Computed values

According to DFT (r2SCAN), Ag4Au5Zn in P4/mmm has an ωp of 8.06 eV, a square root of the mean-square Fermi velocity of 12.7 ×10⁵ m/s, a ρ0 × λ of 9.98 ×10⁻¹⁶ Ω m², a lowest plasma frequency ωp of 7.61 eV, a highest plasma frequency ωp in any direction of 8.28 eV and a resistivity scaling figure of merit ρλ for the best axis of 9.12 ×10⁻¹⁶ Ω m².
According to DFT (r2SCAN), TiVMo2 in P4/mmm has an ωp of 7.21 eV, a square root of the mean-square Fermi velocity of 4.75 ×10⁵ m/s, a ρ0 × λ of 5.20 ×10⁻¹⁶ Ω m², a lowest plasma frequency ωp of 6.97 eV, a highest plasma frequency ωp in any direction of 7.32 eV and a resistivity scaling figure of merit ρλ for the best axis of 5.02 ×10⁻¹⁶ Ω m².
According to DFT (r2SCAN), Sc2RuGe in P4/mmm has an ωp of 4.78 eV, a square root of the mean-square Fermi velocity of 6.03 ×10⁵ m/s, a ρ0 × λ of 13.2 ×10⁻¹⁶ Ω m², a lowest plasma frequency ωp of 3.74 eV, a highest plasma frequency ωp in any direction of 5.23 eV and a resistivity scaling figure of merit ρλ for the best axis of 10.8 ×10⁻¹⁶ Ω m².
According to DFT (r2SCAN), Y3NiAg2In3 in P-62m has an ωp of 3.60 eV, a square root of the mean-square Fermi velocity of 4.42 ×10⁵ m/s, a ρ0 × λ of 17.9 ×10⁻¹⁶ Ω m², a lowest plasma frequency ωp of 2.66 eV, a highest plasma frequency ωp in any direction of 4.98 eV and a resistivity scaling figure of merit ρλ for the best axis of 9.42 ×10⁻¹⁶ Ω m².
According to DFT (r2SCAN), SrIr4Ge6 in I-42m has an ωp of 3.00 eV, a square root of the mean-square Fermi velocity of 6.24 ×10⁵ m/s, a ρ0 × λ of 36.0 ×10⁻¹⁶ Ω m², a lowest plasma frequency ωp of 1.16 eV, a highest plasma frequency ωp in any direction of 3.58 eV and a resistivity scaling figure of merit ρλ for the best axis of 25.4 ×10⁻¹⁶ Ω m².
At the DFT (r2SCAN) level, Zr4GaC2P in P-6m2 shows an ωp of 3.75 eV, a square root of the mean-square Fermi velocity of 5.14 ×10⁵ m/s, a ρ0 × λ of 18.2 ×10⁻¹⁶ Ω m², a lowest plasma frequency ωp of 1.41 eV, a highest plasma frequency ωp in any direction of 4.48 eV and a resistivity scaling figure of merit ρλ for the best axis of 12.7 ×10⁻¹⁶ Ω m².
According to DFT (r2SCAN), Y8SiP3Se4 in R-3m has an ωp of 4.25 eV, a square root of the mean-square Fermi velocity of 7.41 ×10⁵ m/s, a ρ0 × λ of 21.0 ×10⁻¹⁶ Ω m², a lowest plasma frequency ωp of 3.75 eV, a highest plasma frequency ωp in any direction of 4.48 eV and a resistivity scaling figure of merit ρλ for the best axis of 19.2 ×10⁻¹⁶ Ω m².
According to DFT (r2SCAN), CuMn3Cr8S16 in R3m has an ωp of 0.93 eV, a square root of the mean-square Fermi velocity of 1.57 ×10⁵ m/s, a ρ0 × λ of 93.5 ×10⁻¹⁶ Ω m², a lowest plasma frequency ωp of 0.56 eV, a highest plasma frequency ωp in any direction of 1.06 eV and a resistivity scaling figure of merit ρλ for the best axis of 72.3 ×10⁻¹⁶ Ω m².
At the DFT (r2SCAN) level, Ti4NbBi4 in I4/m shows an ωp of 2.40 eV, a square root of the mean-square Fermi velocity of 2.81 ×10⁵ m/s, a ρ0 × λ of 26.4 ×10⁻¹⁶ Ω m², a lowest plasma frequency ωp of 1.91 eV, a highest plasma frequency ωp in any direction of 3.16 eV and a resistivity scaling figure of merit ρλ for the best axis of 17.7 ×10⁻¹⁶ Ω m².
According to r2SCAN+rVV10, HfNb2Te4Se2 in P3m1 has an ωp of 1.02 eV, a square root of the mean-square Fermi velocity of 2.33 ×10⁵ m/s, a ρ0 × λ of 118 ×10⁻¹⁶ Ω m², a lowest plasma frequency ωp of 0.44 eV, a highest plasma frequency ωp in any direction of 1.21 eV and a resistivity scaling figure of merit ρλ for the best axis of 85.6 ×10⁻¹⁶ Ω m².
According to DFT (r2SCAN), Ca2Au9Zn2Sn in C222 has an ωp of 4.06 eV, a square root of the mean-square Fermi velocity of 5.66 ×10⁵ m/s, a ρ0 × λ of 19.3 ×10⁻¹⁶ Ω m², a lowest plasma frequency ωp of 3.74 eV, a highest plasma frequency ωp in any direction of 4.30 eV and a resistivity scaling figure of merit ρλ for the best axis of 17.5 ×10⁻¹⁶ Ω m².
According to DFT (r2SCAN), YMn2CP in Cmcm has an ωp of 0.99 eV, a square root of the mean-square Fermi velocity of 1.60 ×10⁵ m/s, a ρ0 × λ of 89.6 ×10⁻¹⁶ Ω m², a lowest plasma frequency ωp of 0.45 eV, a highest plasma frequency ωp in any direction of 1.25 eV and a resistivity scaling figure of merit ρλ for the best axis of 57.7 ×10⁻¹⁶ Ω m².
According to DFT (r2SCAN), Y5Co3 in I4/mcm has an ωp of 1.85 eV, a square root of the mean-square Fermi velocity of 2.23 ×10⁵ m/s, a ρ0 × λ of 33.8 ×10⁻¹⁶ Ω m², a lowest plasma frequency ωp of 1.82 eV, a highest plasma frequency ωp in any direction of 1.93 eV and a resistivity scaling figure of merit ρλ for the best axis of 31.5 ×10⁻¹⁶ Ω m².
At the DFT (r2SCAN) level, Ta6Nb in R-3 shows an ωp of 7.25 eV, a square root of the mean-square Fermi velocity of 5.41 ×10⁵ m/s, a ρ0 × λ of 5.44 ×10⁻¹⁶ Ω m², a lowest plasma frequency ωp of 7.19 eV, a highest plasma frequency ωp in any direction of 7.28 eV and a resistivity scaling figure of merit ρλ for the best axis of 5.37 ×10⁻¹⁶ Ω m².
According to DFT (r2SCAN), CaMg2Ag in P4/nmm has an ωp of 5.61 eV, a square root of the mean-square Fermi velocity of 7.51 ×10⁵ m/s, a ρ0 × λ of 12.6 ×10⁻¹⁶ Ω m², a lowest plasma frequency ωp of 5.57 eV, a highest plasma frequency ωp in any direction of 5.63 eV and a resistivity scaling figure of merit ρλ for the best axis of 12.4 ×10⁻¹⁶ Ω m².
According to DFT (r2SCAN), PdPtAuIn in Pmmm has an ωp of 3.86 eV, a square root of the mean-square Fermi velocity of 7.92 ×10⁵ m/s, a ρ0 × λ of 27.0 ×10⁻¹⁶ Ω m², a lowest plasma frequency ωp of 3.28 eV, a highest plasma frequency ωp in any direction of 4.53 eV and a resistivity scaling figure of merit ρλ for the best axis of 20.5 ×10⁻¹⁶ Ω m².